Q: What does r2SCAN+SOC give for Pt5InAl4 (space group P4/mmm)?
A: The average DOS within approximately ±0.2 eV of the Fermi level is 0.280 states/eV per atom.

Q: What does DFT-HSE06 give for MoPt2Cu (space group P4/mmm)?
A: The elastic modulus C13 is 180.0 GPa, the elastic modulus C33 is 312.0 GPa, the elastic modulus C44 is 134.2 GPa, the Poisson's ratio from the Hill-averaged bulk and shear moduli is 0.288, the longitudinal sound velocity vl (polycrystalline) is 4.944 km/s and the shear sound speed (polycrystalline) is 2.699 km/s.

Task: estimate the DFT-HSE06 result for the palladium gold oxide PdAuO₂ (space group R-3m).
Answer: ΔEf 0.37 eV atom⁻¹

Task: estimate the DFT-HSE06 result for RhBaAsO₆ (space group P312) (cell parameters taken from BaRhSbO₆).
Answer: average nearest-neighbor distance 1.981 Å and average of the 6 shortest interatomic distances from the As site 1.869 Å

Task: estimate the PET-OMAD-S (machine-learned potential) result for Mg2SnPbPAs3 (space group P1) (remark: without LO-TO splitting).
Answer: highest Γ-point phonon frequency 335 cm^-1

Q: What does DFT-PBEsol give for FePtNi2 (space group P4/mmm)?
A: The bulk modulus B is 235 GPa.

Task: estimate the DFT-PBEsol result for intermetallic BaZn₂ (space group P6/mmm).
Answer: ρλ figure of merit for c-axis transport 13.32 10⁻¹⁶ Ω m²

Task: estimate the DFT-r2SCAN result for SnGe₃Te₄ (space group R3m).
Answer: Γ-point frequency of the computational cell's topmost phonon branch 152.8 cm^-1 and mixing energy relative to GeTe and SnTe in the R3m structure 15.62 meV per atom